Relaxed structures from a DFT study of N on O's site near the interface of amorphous HfO2 on amorphous InGaZn4O7

They can include metastable forms and reference structures, such as a clean host or a free molecule. Learned potentials proposed many of the starting structures, and made any amorphous part.

A periodic cell (Ga11Hf40In11NO156Zn44, net moment 1 μB), relaxed in r2SCAN:
263
Lattice="11 0 0 0 11 0 0 0 26.5684" pbc="T T T"
O 4.414 8.62 0.11
O 2.961 6.491 0.65
O 10.955 7.121 0.558
In 1.437 2.546 0.838
O 6.794 8.962 0.885
O 9.714 9.491 0.889
Zn 0.108 10.82 1.023
Zn 7.343 7.099 1.096
O 1.882 10.015 1.214
O 6.153 5.561 1.32
Zn 5.882 1.798 1.437
Zn 2.852 8.395 1.381
O 1.29 4.506 1.472
O 5.18 10.978 1.46
In 7.986 10.519 1.573
O 10.832 1.584 2.026
Zn 4.411 6.054 1.971
Zn 3.303 0.063 2.099
Zn 10.152 7.918 2.179
O 7.776 1.448 2.3
Zn 5.541 9.153 2.429
O 2.596 1.867 2.461
O 5.378 3.246 2.588
O 8.876 4.131 2.673
Zn 6.899 4.377 2.698
Ga 9.27 2.367 2.776
O 8.411 7.243 2.78
O 4.199 7.869 2.871
Zn 1.452 5.198 3.217
O 3.437 5.453 3.605
O 7.056 9.943 3.553
Zn 0.96 1.849 3.716
In 3.705 3.228 3.725
O 0.087 6.513 3.659
O 10.242 9.181 3.912
N 3.932 10.616 3.95
In 9.023 5.702 4.127
Zn 5.756 0.16 4.389
O 1.695 3.543 4.431
Zn 8.191 8.665 4.425
O 9.929 1.888 4.515
O 7.067 4.874 4.629
Ga 3.594 7.067 4.606
O 2.154 8.354 4.586
Zn 10.106 10.947 4.726
Ga 0.367 7.956 4.781
O 4.972 2.056 5.031
O 1.222 0.311 5.106
Ga 2.686 10.034 5.197
Zn 6.321 3.354 5.466
O 8.255 7.197 5.668
O 5.035 7.398 5.699
Zn 1.027 4.698 5.919
O 10.028 4.966 5.869
Zn 9.536 3.075 6.106
Zn 6.503 6.144 6.094
O 8.878 10.407 6.12
O 2.358 6.1 6.271
O 5.993 10.846 6.389
O 0.065 7.945 6.588
Ga 1.154 1.359 6.658
O 7.74 2.429 6.73
Zn 4.651 1.301 6.77
Zn 5.337 8.987 6.759
Ga 7.669 0.513 6.947
O 0.44 3.007 6.927
O 5.327 4.511 6.872
O 3.255 9.474 6.907
In 9.442 6.584 7.333
O 2.829 1.123 7.403
Zn 10.173 9.577 7.385
Zn 3.687 5.304 7.481
Zn 1.973 7.674 7.558
O 0.079 0.309 7.727
O 7.606 5.537 7.97
In 6.565 3.661 8.411
O 6.326 8.35 8.353
O 5.214 2.024 8.498
Ga 2.641 10.462 8.483
Zn 0.628 3.895 8.722
O 10.671 5.58 8.734
O 7.683 0.282 8.758
O 3.477 6.908 8.847
O 9.377 8.396 8.761
O 2.592 4.154 8.883
O 1.433 9.095 8.854
Zn 3.304 2.366 9.211
Ga 0.225 0.937 9.462
Zn 4.618 8.365 9.465
Zn 5.728 0.563 9.637
In 6.723 6.47 9.612
O 4.182 10.261 9.599
O 2.03 0.79 9.843
O 10.663 2.612 9.821
In 7.686 9.356 9.811
O 5.333 4.901 10.022
In 10.925 8.949 10.328
Zn 8.258 1.365 10.435
O 7.358 3.131 10.4
In 3.279 5.519 10.448
O 10.086 10.891 10.398
Ga 10.269 5.923 10.47
O 8.417 6.129 10.882
O 6.042 8.007 10.864
O 4.072 2.106 11.036
O 6.889 0 11.104
O 0.525 7.115 11.085
Zn 5.568 3.368 11.362
O 8.924 8.877 11.508
In 3.317 10.993 11.536
Zn 8.402 4.274 11.64
O 10.403 4.561 11.727
Zn 10.757 2.64 11.783
O 1.573 9.803 11.925
O 2.277 4.602 12.071
O 3.704 6.902 12.089
Zn 2.059 7.965 12.175
O 9.07 1.612 12.3
Zn 9.397 10.639 12.258
Zn 2.737 2.676 12.393
Zn 8.294 7.392 12.555
Ga 5.158 7.956 12.589
O 4.703 9.748 12.588
O 1.013 1.829 12.968
Zn 6.369 10.791 12.955
Zn 0.551 5.464 13.068
O 5.134 4.023 13.16
O 6.542 7.028 13.421
O 3.706 0.95 13.457
O 8.169 4.113 13.563
Zn 3.472 5.131 13.608
Zn 1.04 10.872 13.692
O 6.534 1.626 13.789
O 1.39 7.124 13.779
Ga 8.266 2.283 13.879
O 9.552 6.668 13.877
O 10.206 9.977 13.877
Zn 6.47 5.089 13.986
Zn 10.745 8.129 14.335
O 7.164 9.592 14.28
O 2.944 3.218 14.387
O 10.928 4.275 14.629
Zn 4.073 10.272 14.604
Hf 4.797 2.247 14.678
O 4.518 8.213 14.716
O 2.182 9.727 14.878
Hf 1.131 2.7 14.985
O 9.323 1.533 15.186
Hf 9.277 5.262 15.341
O 3.11 5.761 15.433
Hf 2.58 7.718 15.423
Hf 8.742 10.329 15.374
Hf 6.508 7.848 15.531
O 0.985 0.862 15.598
O 7.263 5.897 15.612
O 4.756 0.696 16.018
O 5.105 3.775 16.033
O 8.47 8.347 16.111
O 8.199 3.757 16.229
O 0.647 7.943 16.158
O 7.527 0.473 16.53
O 10.251 10 16.62
O 1.837 3.315 16.806
Hf 1.313 10.282 16.865
O 5.379 6.577 17.013
O 5.873 9.111 17.007
Hf 3.389 4.638 17.119
O 9.818 6.027 17.119
Hf 8.731 2.065 17.231
O 2.903 8.781 17.188
Hf 6.605 4.719 17.378
Hf 10.102 8.033 17.467
Hf 5.843 0.079 17.663
O 1.955 0.696 18.084
O 10.255 3.514 18.063
Hf 4.47 7.929 18.192
O 10.166 1.03 18.29
O 7.247 2.874 18.335
O 2.974 6.232 18.31
Hf 0.913 2.302 18.516
O 4.889 4.271 18.498
O 0.335 9.393 18.646
O 7.689 5.819 18.74
O 8.75 8.67 18.911
O 7.507 0.304 18.992
O 4.731 9.883 18.969
O 5.086 1.492 19.203
O 2.321 3.8 19.216
Hf 9.574 5.109 19.181
O 0.284 6.84 19.309
Hf 9.367 10.605 19.57
O 5.637 7.415 19.825
Hf 4.189 3.225 20.086
Hf 1.846 5.673 20.081
Hf 7.215 1.992 20.317
Hf 7.666 7.679 20.284
O 8.657 3.642 20.379
Hf 1.072 8.772 20.373
O 0.642 1.99 20.518
O 2.758 7.57 20.61
O 2.399 10.305 20.591
Hf 4.358 10.969 20.563
O 10.957 4.67 20.73
O 8.993 1.127 20.838
O 8.992 6.402 20.93
O 5.9 3.417 21.104
O 10.884 10.342 21.057
O 3.343 1.665 21.202
O 3.579 5.002 21.187
O 8.357 9.516 21.282
O 6.173 0.514 21.419
Hf 10.025 2.743 21.564
Hf 4.697 7.372 21.664
Hf 1.588 0.715 21.865
O 4.725 9.436 21.885
O 6.723 7.97 22.146
O 10.964 7.984 22.061
O 1.413 5.94 22.312
Hf 10.227 5.897 22.466
O 5.745 5.879 22.645
O 7.859 2.533 22.658
Hf 6.62 10.027 22.693
O 10.833 1.157 22.942
O 1.743 3.241 22.94
Hf 9.91 9.868 22.861
Hf 6.547 4.065 22.969
O 1.61 9.734 23.049
Hf 2.958 4.671 23.133
O 10.314 3.945 23.199
O 8.285 5.482 23.431
O 3.578 7.302 23.36
Hf 1.551 7.716 23.462
O 8.297 10.886 23.546
O 4.629 3.479 23.623
O 2.332 0.993 23.824
O 8.851 8.26 23.779
Hf 7.12 7.07 24.088
O 5.741 0.599 24.222
Hf 0.546 2.467 24.481
O 10.972 6.722 24.483
O 6.075 8.884 24.481
Hf 7.764 1.507 24.638
O 10.763 9.695 24.777
Hf 4.058 1.892 24.852
Zn 9.146 4.143 24.894
O 2.476 5.673 24.851
O 7.183 3.579 24.967
O 9.547 2.11 25.098
Hf 1.84 10.426 25.083
O 5.611 6.11 25.252
O 2.14 8.389 25.294
Hf 3.926 7.159 25.458
O 2.407 2.926 25.588
Hf 9.853 8.096 25.647
O 3.69 0.031 25.743
O 10.997 4.111 25.743
O 8.196 6.985 25.906
Hf 5.584 10.194 26.025
O 0.793 0.923 26.052
O 7.32 0.373 26.29
Zn 5.907 4.4 26.264
O 5.113 2.605 26.378
Hf 1.1 5.66 26.389

A periodic cell (Ga11Hf40In11NO156Zn44, charge +1), relaxed in r2SCAN:
263
Lattice="11 0 0 0 11 0 0 0 26.5684" pbc="T T T"
O 4.393 8.651 0.15
O 10.938 7.146 0.561
O 2.945 6.518 0.662
In 1.43 2.556 0.837
O 9.675 9.506 0.874
Zn 0.099 10.82 1.013
Zn 7.268 7.13 1.157
O 6.648 8.974 1.206
O 6.127 5.551 1.328
Zn 2.74 8.369 1.343
O 5.189 0.06 1.413
Zn 5.885 1.89 1.437
O 1.845 10.014 1.386
O 1.28 4.521 1.458
In 7.969 10.568 1.553
O 10.839 1.602 1.991
Zn 4.396 6.058 1.987
Zn 3.27 0.114 2.136
O 7.794 1.583 2.066
Zn 10.158 7.942 2.192
Zn 5.222 9.339 2.44
O 2.597 1.883 2.452
O 8.895 4.196 2.627
Ga 9.282 2.432 2.683
O 5.378 3.268 2.656
Zn 6.907 4.405 2.718
O 8.401 7.231 2.787
O 4.193 7.818 2.898
Zn 1.425 5.205 3.207
O 3.422 5.453 3.602
Zn 0.917 1.776 3.73
O 0.098 6.549 3.67
O 7.579 10.314 3.721
In 3.681 3.206 3.755
N 4.203 10.401 3.809
O 10.242 9.194 3.89
In 9.066 5.686 4.143
Zn 8.174 8.563 4.32
Zn 5.915 0.168 4.422
O 9.862 1.864 4.431
O 1.665 3.54 4.393
Zn 9.489 10.938 4.5
O 7.109 4.841 4.645
O 2.191 8.354 4.606
Ga 3.551 6.99 4.727
Ga 0.385 8.028 4.777
O 1.559 0.396 5.042
O 4.98 1.986 5.029
Ga 2.866 10.018 5.109
Zn 6.323 3.321 5.455
O 8.272 7.188 5.649
O 5.063 7.374 5.709
Zn 1.039 4.671 5.909
O 10.053 4.941 5.877
Zn 9.562 3.031 6.076
Zn 6.527 6.116 6.105
O 2.412 6.075 6.248
O 8.968 10.509 6.28
O 6.047 10.832 6.398
Ga 1.264 1.322 6.614
O 0.108 7.923 6.588
O 7.754 2.439 6.736
Zn 4.698 1.265 6.808
O 5.337 4.466 6.847
Zn 5.368 8.968 6.782
O 0.46 2.942 6.886
O 3.35 9.55 6.87
Ga 7.684 0.54 7.028
In 9.462 6.591 7.332
Zn 10.255 9.577 7.379
O 2.9 1.187 7.482
Zn 3.721 5.266 7.511
Zn 1.985 7.636 7.577
O 0.316 0.211 7.738
O 7.604 5.548 7.946
In 6.601 3.657 8.41
O 6.362 8.347 8.365
O 5.279 2.018 8.517
Ga 2.655 10.472 8.471
Zn 0.637 3.862 8.681
O 10.688 5.554 8.712
O 7.686 0.299 8.823
O 3.517 6.883 8.824
O 9.422 8.387 8.752
O 2.599 4.148 8.875
O 1.541 9.033 8.889
Zn 3.336 2.361 9.211
Ga 0.268 0.917 9.453
Zn 4.63 8.367 9.462
In 6.733 6.469 9.611
O 4.202 10.256 9.601
Zn 5.727 0.567 9.703
O 10.681 2.587 9.791
In 7.724 9.354 9.813
O 2.057 0.77 9.889
O 5.341 4.9 10.005
In 10.972 8.929 10.317
O 7.378 3.149 10.413
In 3.282 5.512 10.445
O 10.121 10.862 10.371
Zn 8.253 1.376 10.463
Ga 10.291 5.905 10.45
O 8.439 6.126 10.864
O 6.047 8.001 10.867
O 4.106 2.102 11.034
O 0.559 7.084 11.064
O 6.912 10.981 11.143
Zn 5.583 3.381 11.358
O 8.953 8.859 11.502
In 3.312 10.97 11.532
Zn 8.421 4.284 11.649
O 10.419 4.546 11.713
Zn 10.784 2.628 11.756
O 1.568 9.778 11.937
O 2.291 4.582 12.068
O 3.713 6.883 12.094
Zn 2.068 7.945 12.176
Zn 9.421 10.627 12.234
O 9.098 1.605 12.294
Zn 2.761 2.659 12.389
Zn 8.301 7.383 12.543
Ga 5.165 7.946 12.581
O 4.699 9.737 12.598
O 1.026 1.824 12.964
Zn 6.368 10.781 12.973
Zn 0.56 5.447 13.06
O 5.145 4.019 13.163
O 6.549 7.025 13.42
O 3.712 0.944 13.45
O 8.183 4.11 13.569
Zn 3.483 5.126 13.602
Zn 1.036 10.866 13.689
O 6.547 1.622 13.793
O 1.385 7.111 13.777
Ga 8.279 2.277 13.864
O 9.549 6.661 13.874
O 10.199 9.976 13.877
Zn 6.481 5.087 13.984
Zn 10.74 8.125 14.319
O 7.151 9.583 14.299
O 2.957 3.209 14.389
O 10.934 4.27 14.631
Zn 4.071 10.262 14.597
Hf 4.81 2.244 14.677
O 4.513 8.206 14.723
O 2.18 9.726 14.877
Hf 1.138 2.694 14.976
O 9.319 1.531 15.186
Hf 9.282 5.258 15.338
O 3.11 5.756 15.428
Hf 2.571 7.712 15.415
Hf 8.739 10.329 15.37
Hf 6.507 7.845 15.527
O 0.98 0.86 15.6
O 7.263 5.896 15.616
O 4.755 0.685 16.008
O 5.111 3.768 16.039
O 0.636 7.948 16.15
O 8.468 8.345 16.113
O 8.199 3.764 16.236
O 7.524 0.471 16.536
O 10.239 10.006 16.627
O 1.838 3.313 16.808
Hf 1.305 10.275 16.86
O 5.37 6.561 17.017
O 5.87 9.099 17.013
Hf 3.39 4.636 17.11
O 9.813 6.022 17.125
Hf 8.727 2.067 17.22
O 2.892 8.769 17.186
Hf 6.599 4.72 17.375
Hf 10.089 8.03 17.457
Hf 5.835 0.068 17.655
O 1.943 0.688 18.087
O 10.248 3.514 18.075
Hf 4.46 7.924 18.183
O 10.151 1.031 18.293
O 7.241 2.867 18.334
O 2.958 6.22 18.312
Hf 0.909 2.3 18.508
O 4.883 4.269 18.503
O 0.327 9.381 18.641
O 7.682 5.829 18.754
O 8.746 8.655 18.919
O 7.485 0.284 18.998
O 4.715 9.879 18.963
O 5.078 1.491 19.206
O 2.308 3.79 19.232
Hf 9.568 5.106 19.184
O 0.268 6.829 19.327
Hf 9.349 10.601 19.554
O 5.616 7.405 19.827
Hf 4.178 3.224 20.084
Hf 1.839 5.669 20.074
Hf 7.196 1.985 20.302
Hf 7.647 7.652 20.269
O 8.632 3.638 20.387
Hf 1.053 8.761 20.368
O 0.621 1.989 20.515
O 2.74 7.564 20.612
O 2.38 10.298 20.577
Hf 4.339 10.964 20.551
O 10.939 4.665 20.745
O 8.97 1.117 20.839
O 8.965 6.385 20.958
O 10.861 10.335 21.047
O 5.885 3.404 21.118
O 3.32 1.662 21.189
O 3.573 5.017 21.194
O 8.329 9.503 21.282
O 6.152 0.506 21.421
Hf 10.002 2.735 21.557
Hf 4.673 7.357 21.658
Hf 1.568 0.712 21.834
O 4.705 9.424 21.873
O 6.701 7.954 22.149
O 10.941 7.981 22.072
O 1.391 5.947 22.328
Hf 10.216 5.886 22.47
O 7.849 2.522 22.683
O 5.728 5.873 22.668
Hf 6.601 10.007 22.662
Hf 9.878 9.858 22.836
O 10.826 1.153 22.945
O 1.735 3.273 22.961
Hf 6.528 4.056 22.974
O 1.597 9.732 23.026
Hf 2.951 4.701 23.14
O 10.291 3.931 23.202
O 3.553 7.299 23.363
O 8.27 5.477 23.494
Hf 1.521 7.718 23.471
O 8.266 10.876 23.525
O 4.612 3.49 23.635
O 2.339 1.006 23.789
O 8.824 8.251 23.78
Hf 7.095 7.077 24.09
O 5.692 0.616 24.239
Hf 0.525 2.481 24.471
O 10.951 6.726 24.505
O 6.008 8.879 24.487
Hf 7.752 1.487 24.622
Hf 4.022 1.911 24.841
O 10.746 9.692 24.756
Zn 9.114 4.12 24.894
O 2.47 5.696 24.876
O 7.147 3.554 24.981
Hf 1.804 10.448 25.014
O 9.523 2.101 25.111
O 5.587 6.123 25.274
O 2.138 8.427 25.299
Hf 3.916 7.189 25.458
O 2.376 2.935 25.584
O 10.963 4.118 25.742
Hf 9.822 8.122 25.652
O 3.636 0.049 25.756
O 0.786 0.913 26.037
O 8.098 7.136 25.966
Hf 5.521 10.226 25.979
O 7.323 0.23 26.216
Zn 5.887 4.409 26.258
O 5.074 2.619 26.395
Hf 1.062 5.668 26.379

A periodic cell (Ga11Hf40In11NO156Zn44, charge +2, net moment 1 μB), relaxed in r2SCAN:
263
Lattice="11 0 0 0 11 0 0 0 26.5684" pbc="T T T"
O 4.364 8.674 0.098
O 10.96 7.134 0.569
O 2.949 6.528 0.66
In 1.275 2.611 0.825
O 6.738 8.989 0.903
O 9.672 9.474 0.903
O 1.797 9.984 1.033
Zn 0.021 10.84 0.982
Zn 7.345 7.136 1.131
Zn 3.252 0.248 1.411
Zn 5.996 1.771 1.368
O 6.135 5.613 1.352
Zn 2.825 8.422 1.421
O 1.298 4.547 1.486
In 7.987 10.475 1.644
O 5.145 10.996 1.568
O 10.743 1.572 2.015
Zn 4.392 6.102 1.993
Zn 10.156 7.904 2.199
O 2.552 1.8 2.366
O 5.352 3.234 2.443
O 7.693 1.366 2.537
Zn 5.506 9.169 2.507
O 8.829 4.095 2.681
Zn 6.852 4.389 2.712
O 8.416 7.24 2.787
Ga 9.219 2.341 2.862
O 4.139 7.906 2.882
Zn 1.466 5.21 3.236
In 3.704 3.192 3.621
O 3.454 5.441 3.599
O 7.067 9.887 3.563
Zn 0.96 1.818 3.675
O 0.09 6.51 3.657
O 10.255 9.18 3.912
In 9.011 5.693 4.127
N 4.167 10.543 4.163
Zn 6.027 0.397 4.251
O 1.727 3.501 4.383
O 9.974 1.872 4.548
Zn 8.228 8.69 4.511
O 7.037 4.889 4.612
O 2.148 8.374 4.558
Ga 3.559 7.024 4.67
Ga 0.367 7.947 4.785
Zn 10.143 10.932 4.756
O 5.026 2.066 4.941
O 1.27 0.305 5.074
Ga 2.665 10.014 5.232
Zn 6.341 3.377 5.504
O 8.269 7.177 5.678
O 5.053 7.414 5.669
O 10.05 4.961 5.849
Zn 1.055 4.686 5.883
Zn 9.566 3.079 6.139
Zn 6.505 6.157 6.106
O 8.882 10.357 6.105
O 2.399 6.108 6.21
O 6.031 10.876 6.289
Ga 1.185 1.378 6.63
O 0.091 7.931 6.59
Zn 4.687 1.3 6.71
O 7.764 2.424 6.706
Zn 5.396 9.012 6.705
Ga 7.697 0.506 6.93
O 0.492 3.032 6.91
O 5.332 4.511 6.87
O 3.287 9.461 6.901
O 2.864 1.107 7.339
In 9.457 6.577 7.339
Zn 10.219 9.576 7.403
Zn 3.692 5.302 7.486
Zn 1.971 7.674 7.577
O 0.051 0.361 7.669
O 7.613 5.531 7.96
O 6.34 8.363 8.316
In 6.561 3.667 8.428
O 5.222 2.018 8.455
Ga 2.665 10.477 8.468
O 7.683 0.284 8.736
Zn 0.651 3.903 8.722
O 10.696 5.585 8.726
O 3.46 6.916 8.825
O 9.39 8.395 8.753
O 1.401 9.148 8.802
O 2.614 4.164 8.868
Zn 3.327 2.375 9.192
Ga 0.229 0.95 9.422
Zn 4.635 8.367 9.415
Zn 5.735 0.57 9.622
In 6.747 6.474 9.604
O 4.191 10.261 9.585
O 2.041 0.812 9.792
O 10.68 2.624 9.809
In 7.701 9.363 9.793
O 5.342 4.911 10.01
In 10.937 8.965 10.329
Zn 8.27 1.37 10.421
O 7.366 3.136 10.399
In 3.286 5.528 10.445
O 10.091 10.906 10.365
Ga 10.294 5.933 10.464
O 6.053 8.019 10.83
O 8.439 6.136 10.871
O 4.087 2.106 11.018
O 6.9 0.006 11.085
O 0.559 7.128 11.052
Zn 5.578 3.373 11.363
In 3.329 0.003 11.519
O 8.939 8.89 11.497
Zn 8.425 4.282 11.632
O 10.426 4.571 11.723
Zn 10.785 2.647 11.771
O 1.581 9.82 11.905
O 2.298 4.602 12.073
O 3.714 6.913 12.073
Zn 2.072 7.981 12.16
Zn 9.413 10.655 12.239
O 9.089 1.626 12.281
Zn 2.761 2.678 12.401
Zn 8.305 7.402 12.54
Ga 5.171 7.967 12.549
O 4.708 9.754 12.577
Zn 6.376 10.796 12.935
O 1.026 1.847 12.983
Zn 0.574 5.462 13.067
O 5.147 4.027 13.159
O 3.721 0.968 13.444
O 6.544 7.043 13.401
O 8.187 4.125 13.56
Zn 3.491 5.139 13.606
Zn 1.042 10.899 13.69
O 6.547 1.627 13.777
Ga 8.274 2.293 13.849
O 1.391 7.14 13.76
O 9.55 6.687 13.875
O 10.21 10 13.87
Zn 6.485 5.102 13.969
Zn 10.747 8.149 14.307
O 7.156 9.6 14.279
O 2.968 3.23 14.409
O 10.945 4.295 14.642
Zn 4.077 10.281 14.59
Hf 4.817 2.249 14.676
O 4.514 8.228 14.722
O 2.179 9.758 14.877
Hf 1.153 2.723 14.998
O 9.308 1.542 15.174
Hf 9.287 5.281 15.334
O 3.114 5.782 15.428
Hf 2.573 7.738 15.398
Hf 8.737 10.347 15.361
Hf 6.503 7.859 15.507
O 0.975 0.894 15.629
O 7.263 5.913 15.604
O 4.765 0.697 16.014
O 5.13 3.786 16.034
O 0.635 7.967 16.14
O 8.46 8.365 16.111
O 8.211 3.786 16.241
O 7.536 0.474 16.554
O 10.237 10.027 16.62
O 1.855 3.333 16.837
Hf 1.302 10.286 16.859
O 5.37 6.551 17.018
O 5.869 9.098 17.008
Hf 3.411 4.655 17.099
O 9.812 6.037 17.13
Hf 8.75 2.078 17.2
O 2.892 8.764 17.185
Hf 6.605 4.724 17.366
Hf 10.077 8.049 17.435
Hf 5.839 0.061 17.655
O 1.941 0.682 18.111
O 10.26 3.519 18.079
Hf 4.465 7.925 18.175
O 10.14 1.04 18.323
O 7.249 2.844 18.317
O 2.975 6.212 18.341
Hf 0.917 2.296 18.527
O 4.892 4.25 18.503
O 0.324 9.38 18.633
O 7.689 5.827 18.771
O 8.764 8.643 18.942
O 7.475 0.24 19.022
O 4.715 9.872 18.971
O 5.094 1.479 19.224
Hf 9.576 5.099 19.19
O 2.309 3.766 19.281
O 0.287 6.815 19.353
Hf 9.35 10.595 19.573
O 5.625 7.401 19.824
Hf 4.184 3.209 20.083
Hf 1.854 5.654 20.088
Hf 7.197 1.962 20.264
Hf 7.66 7.624 20.268
O 8.628 3.614 20.397
Hf 1.048 8.739 20.352
O 0.621 1.971 20.544
O 2.395 10.265 20.62
Hf 4.356 10.944 20.573
O 2.731 7.555 20.663
O 10.934 4.646 20.756
O 8.953 1.103 20.87
O 8.96 6.354 20.99
O 5.905 3.374 21.123
O 10.87 10.319 21.057
O 3.331 1.637 21.207
O 3.617 5.021 21.192
O 8.354 9.501 21.321
O 6.166 0.505 21.45
Hf 9.997 2.716 21.571
Hf 4.698 7.342 21.652
Hf 1.575 0.682 21.848
O 4.732 9.407 21.899
O 6.723 7.936 22.148
O 10.957 7.942 22.054
O 1.41 5.894 22.33
Hf 10.246 5.867 22.473
O 5.771 5.857 22.668
Hf 6.65 9.988 22.66
O 7.896 2.524 22.771
Hf 9.93 9.819 22.868
O 10.845 1.151 22.979
O 1.838 3.222 23.023
Hf 6.536 4.03 22.955
Hf 3.007 4.708 23.14
O 1.488 9.724 23.073
O 10.361 3.911 23.219
O 3.582 7.245 23.36
Hf 1.56 7.694 23.429
O 8.285 5.391 23.546
O 4.649 3.475 23.632
O 8.3 10.826 23.621
O 2.392 0.902 23.821
O 8.884 8.188 23.765
Hf 7.122 7.057 24.091
O 5.719 0.597 24.295
Hf 0.566 2.476 24.472
O 0.007 6.704 24.502
O 6.104 8.892 24.502
Hf 7.76 1.462 24.655
Hf 4.001 1.871 24.764
O 10.724 9.705 24.842
Zn 9.148 4.107 24.885
O 2.517 5.639 24.889
O 7.098 3.514 25.043
O 9.514 2.162 25.149
Hf 1.77 10.395 25.112
O 5.611 6.138 25.269
O 2.146 8.379 25.252
Hf 3.915 7.174 25.47
O 2.452 2.858 25.651
Hf 9.848 8.069 25.661
O 0.044 4.078 25.783
O 3.662 0.121 25.893
O 8.171 7.008 25.931
O 0.742 0.944 26.028
Hf 5.595 10.181 26.041
O 5.201 2.671 26.33
Zn 5.907 4.494 26.308
O 7.261 0.47 26.429
Hf 1.117 5.689 26.394
